Calculated properties

C_Ti in tetragonal BTO (P4mm) (Δμi = 0 for all elements, relative to the elemental phases) was studied in rev-vdW-DF2 with HSE06 band edges (remark: the perfect host is probably unstable at 0 K; not checked against measurements), where its formation energy for EF in the middle of the band gap equals 6.67 eV and its most stable charge state with the Fermi level at midgap equals 0.00 e.
Within r2SCAN ΔSCF, a Zn atom (neighbours O at 1.89, 1.90 and 1.90 Å; nearest metal Zn at 3.01 Å; 2.31 Å from the defect) at an O vacancy (charge +2; the missing O was bonded to 1 In and 3 Zn; nearest metals Zn at 2.0 Å, Zn at 2.3 Å, In at 2.4 Å, Zn at 2.6 Å and Zn at 3.3 Å) in In-Ga-Zn oxide (amorphous, 1:1:4 metal atomic ratio) (remark: not checked against measurements; a learned potential made the glass; without the cell's charged background, about 0.2 eV higher per unit of positive charge) is found to have a Zn 2p chemical shift in binding energy, referenced to the average of all Zn sites in the defect-free film of 0.88 eV.
gaseous MoCpMe⁻ (doublet, anion of: (cyclopentadienyl)(methyl)molybdenum) was studied in ωB97X-D3(BJ), where its net atomic charge of molybdenum in the Hirshfeld scheme equals 0.09 e, its Hirshfeld charge on the Cp ligand equals -0.67 e, its Hirshfeld charge of the methyl ligand equals -0.42 e, its Hirshfeld Nα − Nβ for the Mo atom equals 0.87, its Hirshfeld spin population ρs(Cp) equals 0.13 and its Hirshfeld spin population on the methyl ligand equals 0.00.
Si-terminated hexagonal MoSi2(10-11) with adsorbed SiClI was studied in rev-vdW-DF2 (remark: the surface itself rearranges), where its shortest adsorbate-surface Si-Si bond length equals 2.38 Å, its shortest Si-Mo distance (adsorbate Si, surface Mo) equals 2.49 Å, its shortest I-Si distance (adsorbate I, surface Si) equals 2.80 Å, its adsorbate Cl–Si bond length equals 2.09 Å and its adsorbate Si–I bond length equals 2.70 Å.
Within HSE06 on r2SCAN geometries, an H atom (of a hydroxyl; nearest O at 0.986 and 1.85 Å; its O has Zn at 2.04 Å (which has 4 O), In at 2.19 Å (6 O), In at 2.33 Å (5 O)) at interstitial H (charge -1; as a hydroxyl; nearest metals Zn at 2.5 Å, In at 2.7 Å, Ga at 2.8 Å, In at 2.8 Å and In at 3.0 Å) in In-Ga-Zn oxide (amorphous, 1:3:2 metal atomic ratio) (remark: such values missed their lab check, which had only other elements; a learned potential made the glass; metals trap two of the electrons, and in HSE06 such forms are almost never as stable as charge +1; includes a lasting rearrangement of the glass) is found to have a ²H C_Q of 0.231 MHz and an electric field gradient asymmetry parameter of 0.03.
Within r2SCAN+rVV10, the band of the umbrella of CH3 bonded to N (4 modes per cell) at the reacting site after the step Hf(NEtMe)4 → Hf(NEtMe)3* + NEtMe* on bare Si(100), with buckled dimers (p(2×2)) (1.2 nm² cell) (remark: the product may have lower forms) is found to have a harmonic wavenumber of the lowest mode in the band of 1411 cm⁻¹ and a position of the band's highest-lying mode in the harmonic approximation of 1439 cm⁻¹.
an antiparallel SnS2 homobilayer with the stacking sequence AbC AcB (out-of-plane pressure of 1 GPa, stacking labeled bottom to top, anions in uppercase) was studied in HSE06-D3(BJ) on r2SCAN+rVV10 geometries (remark: not checked against measurements), where its electrostatic potential step Δφ across the slab (vacuum above minus below) equals 11.6 mV.
A B atom (bonded to 3 C, and to N of the surface) of intact adsorbed BMe3 on β-Si3N4(0001) termination carrying 6.0 NH2 + 6.0 NH per nm² (0.67 nm⁻² coverage) was studied in r2SCAN+rVV10, where its minimum B–C bond length equals 1.61 Å, its longest B–C bond length equals 1.63 Å, its B–N(surf) bond length equals 1.69 Å and its height relative to the topmost heavy atom of the surface before adsorption equals 1.7 Å.
one Xe atom on free-standing monolayer h-BN with a ten-atom hole (two fused rings) whose 8 rim atoms each carry one H (the relaxed defect's two sides differ, and one is called the upper, in its physisorption well on the upper side) was studied in HSE06-D3(BJ) on r2SCAN+rVV10 geometries, where its computed Γ-point energy gap Eg in a supercell with 94 sheet atoms equals 5.63 eV.
Within RPBE//rev-vdW-DF2, the reaction SiH2OC(CH3)(CHC(CH3)(O))* → SiHOC(CH3)(CHC(CH3)(O))* + H* on Co(0001) (remark: not checked against measurements) is found to have a reaction energy with each species adsorbed separately of -0.18 eV.
the gas-phase abstraction Co(tmeda)Cl2 + CH3 → Co(tmeda)Cl + CH3Cl (tmeda: tetramethylethylenediamine) was studied in PW6B95-D3(BJ)//ωB97X-D3(BJ) (remark: the same calculation in ωB97M-V missed its lab check on activation energies), where its TS enthalpy relative to isolated reactants (triplet surface, T = 298 K) equals 80.7 kJ/mol.
Within rev-vdW-DF2, RhF2(ads) on RhAl(110) with Al/Rh termination (remark: this method missed its lab check) is found to have a formation energy with Rh(s), HF(g) and H2(g) as reference states of -0.24 eV.